First-principles data

We ran r2SCAN+rVV10 on the (100) surface of K5MnZrNbO5F6 (P-421m) and found that its surface formation energy is 0.82 J/m^2.